amorphous silicon aluminum oxynitride (Al/(Si+Al) = 0.45, N/(N+O) = 0.28) by DFT (r2SCAN) (remark: a learned potential made the glass) → formation energy -2.404 eV per atom
amorphous Ge31As14Si14Se32.8S8.2 by r2SCAN+D3 (remark: a learned potential made the glass) → formation energy -0.144 eV per atom
a-Te0.44Ge0.38S0.18 by r2SCAN+D3 (remark: a learned potential made the glass) → formation energy -0.034 eV per atom
a-Si0.58La0.24Al0.18O1.79 by DFT (r2SCAN) (remark: a learned potential made the glass) → formation energy -3.157 eV per atom
a-Te0.45As0.4Sb0.15 by r2SCAN+D3 (remark: a learned potential made the glass) → formation energy 0.077 eV per atom
a-Se0.42Ge0.3Sb0.19Si0.09 by r2SCAN+D3 (remark: a learned potential made the glass) → formation energy -0.105 eV per atom
amorphous Si48Mg39Ta13 oxide by DFT (r2SCAN) (remark: a learned potential made the glass) → formation energy -2.927 eV per atom
a-Al0.38Si0.3Ta0.25Y0.07O1.9 by DFT (r2SCAN) (remark: a learned potential made the glass) → formation energy -3.044 eV per atom